First-principles data

Task: estimate the dielectric-dependent range-separated hybrid r²SCAN result for Ge_Mo in free-standing monolayer 2H-MoTe₂ (remark: the defect holds the carrier little better than the perfect sheet does; a charge is only barely stable; such values missed their lab check).
Answer: (−1/−2) defect level above the top of the valence band 1.76 eV, (−1/−2) defect level below the bottom of the conduction band 0.14 eV and ε(-1/-2) vs. vacuum -3.64 eV

Task: estimate the DD-r²SCAN result for interstitial vanadium (V, which isn't a vacancy) in diamond-cubic Ge (Fd-3m) (net spin 3 μB at charge +2 and 4 μB at charge +1).
Answer: (+2/+1) defect level above the top of the valence band 0.29 eV and (+2/+1) defect level below the bottom of the conduction band 0.41 eV

Q: What does DD-r²SCAN give for F on O's site in HfO2 (Pca21) (in its lowest form at each charge) (remark: not checked against measurements)?
A: The (+1/−1) defect level above the top of the valence band is 6.02 eV, the ∂(ε(+1/-1) − E_VBM)/∂P is 13 meV/GPa and the pressure coefficient of E_C − ε(+1/-1) is -1 meV/GPa.

Task: estimate the DD-r²SCAN result for W on Ga's site in β-Ga2O3 (C2/m) (in its lowest form at each charge) (remark: not checked against measurements).
Answer: (+3/+2) defect level above the top of the valence band 2.44 eV, ∂(ε(+3/+2) − E_VBM)/∂P -10 meV/GPa and pressure coefficient of E_C − ε(+3/+2) 55 meV/GPa

Task: estimate the HSE06 result for interstitial Zn in alpha-AlF3 (R-3c) (remark: a lower state may be missing; the host's gap may be too narrow; this method missed its lab check).
Answer: (+2/+1) defect level above the top of the valence band 6.46 eV, (+2/+1) defect level below the bottom of the conduction band 4.07 eV, (+1/0) defect level above the top of the valence band 7.34 eV and donor ionization energy (+1/0) 3.20 eV

Q: What does r²SCAN give for the tantalum interstitial (Taᵢ) in 4H-silicon carbide (net spin 1 μB at charge +4 and 0 μB at charge +3) (remark: the same atoms are lower as another defect; an unsure charge correction; one charge would lose its carrier to a band; this method missed its lab check)?
A: The (+4/+3) defect level above the top of the valence band is -0.09 eV and the (+4/+3) defect level below the bottom of the conduction band is 2.70 eV.

Q: What does r²SCAN with HSE06 band edges give for the carbon interstitial (Cᵢ) in zinc-blende gallium phosphide (F4̄3m) (remark: a lower state may be missing)?
A: The (+1/0) defect level above the top of the valence band is 0.94 eV, the donor ionization energy (+1/0) is 1.32 eV, the acceptor ionization energy (0/−1) is 1.47 eV and the (0/−1) defect level below the bottom of the conduction band is 0.79 eV.

Task: estimate the r²SCAN+rVV10 with spin–orbit coupling result for interstitial Ti inside the layer in free-standing monolayer 1T-PtSe2 (remark: such values missed their lab check).
Answer: acceptor ionization energy (0/−1) 1.54 eV, (0/−1) defect level below the bottom of the conduction band -0.14 eV and ε(0/-1) vs. vacuum -4.21 eV